When tetragonal HfPdCuSi2 [I-4m2] is calculated with MACE-MPA-0 (machine-learned potential), the minimum optical phonon frequency ω_min at the Γ point (imaginary modes negative) is 80.52 cm^-1.
We ran DFT-r2SCAN on trigonal LaCu2InO4 [P-3m1] and found that its minimum optical phonon frequency ω_min at the Γ point (imaginary modes negative) is 30.20 cm^-1.
We ran DFT-PBEsol on orthorhombic Bi2SiO5 [Cmc21] (shear strain of +2.4% between the [001] and [010] directions) and found that its minimum optical phonon frequency ω_min at the Γ point (imaginary modes negative) is 60.31 cm^-1, its ⟨ε_∞⟩ is 5.013 and its static refractive index n(0) averaged over directions is 2.239.
We ran DFT-r2SCAN on orthorhombic HfMoGe [Pnma] (uniaxial strain ∥ [010]: +0.5%) and found that its minimum optical phonon frequency ω_min at the Γ point (imaginary modes negative) is 85.68 cm^-1.
When rhombohedral ordered Cd0.25Zn0.75O [R3m] (under biaxial strain of -2.4% in the (11-20) plane, other dimensions fixed) is calculated with DFT-HSE06, the minimum optical phonon frequency ω_min at the Γ point (imaginary modes negative) is 35.74 cm^-1.
We ran DFT-HSE06 on tetragonal HfCrN [P4/nmm] and found that its minimum optical phonon frequency ω_min at the Γ point (imaginary modes negative) is 94.34 cm^-1.
We ran DFT-PBEsol on kesterite Cu2ZnSiS4 [I-4] and found that its minimum optical phonon frequency ω_min at the Γ point (imaginary modes negative) is 79.82 cm^-1, its Tr(κ_L)/3 at 300 K is 8.523 W/(m·K), its in-plane (⊥ c) lattice thermal conductivity at 300 K is 8.484 W/(m·K), its lattice thermal conductivity parallel to c (300 K) is 8.601 W/(m·K) and its mean phonon thermal conductivity κ_ph at 300 K, excluding phonon-isotope scattering is 8.606 W/(m·K).
We ran MACE-MPA-0 (machine-learned potential) on cubic YbPdAg4 [F-43m] (with the lattice vectors of YbPdCu4) and found that its minimum optical phonon frequency ω_min at the Γ point (imaginary modes negative) is -75.78 cm^-1.